| crystal | space group | theory | remark | energy of mixing from La2Ir2Ni and La2Ir2Pd in the Immm structure [meV/atom] |
|---|---|---|---|---|
| monoclinic Ir4 La4 Ni1 Pd1 | C2/m, monoclinic | r2SCAN-L | doubtful: it includes the strain energy of another functional's geometry | -0.004 |